Calculated properties

crystal	symmetry	system	functional	result	lab value
pyrite-type zinc diselenide(110) slab	-	thickness t = 4.4 Å	PBE0@PBE	calculated band gap 2.71 eV	-
AlIn$_2$P$_2$As	P3m1	-	HSE06@PBE	calculated smallest direct gap 1.498 eV	-
PtPdTe4	P21/c	(001) surface, 13.3 Å film	GGA-PBE	work function 4.04 eV	-
NiCuAl$_2$ intermetallic	Imm2	-	PET-OMat-S (machine-learned potential)	formation energy -0.32 eV per atom	-
GeTe (germanium telluride)	Pnma	(001)-oriented surface, thickness t = 4.3 Å	GGA-PBEsol	ionization energy 4.63 eV	-
SnTiS$_3$Se	P3m1	-	PBE0	calculated widest gap near the Fermi level 1.276 eV; calculated gap between filled and empty levels 1.276 eV	-
orthorhombic strontium hydride(001) slab	-	thickness t = 7.2 Å	rSCAN	ionization energy 4.74 eV	-
HAlO$_2$	Cmc2$_1$	sheet, number of layers: 3	HSE06@PBE	electron affinity 0.97 eV	-
ordered Ga$_{0.5}$Al$_{0.5}$N(110) slab	P4/mmm	thickness t = 10.4 Å	rSCAN	calculated smallest direct gap 1.962 eV	-
AlTaO4	C2/m	(100) surface, 11.6 Å film	HSE06@PBE	ionization energy 8.90 eV	-
SnGeSeTe	R3m	-	GGA-PBE	formation energy -0.25 eV per atom	-
hafnium cobalt palladium germanide (Hf$_3$CoPd$_2$Ge$_3$)	Amm2	-	GGA-PBE	density of states within about 0.2 eV of the Fermi level 0.591 states/eV per atom	-
palladium tantalum niobium sulfide (PdTaNbS$_6$)	Cm	-	PBE+D3(BJ)	mean spacing of the layers 5.680 Å	-
SnGeSb$_4$Se$_8$	C2/m	sheet, number of layers: 2	LDA	electron affinity 5.26 eV	-
2H-tin disulfide	P$\bar{3}$m1	sheet, number of layers: 2	LDA	ionization energy 6.89 eV	SnS2 (P-3m1): ionisation energy = 6.44 eV (single crystal, 300 K, slight surface contamination, possible band bending, XPS)
rocksalt lead selenide	Fm$\bar{3}$m	-	GGA-PBEsol	lattice constant a 6.098 Å	a = 6.124 Å (halite, 298 K)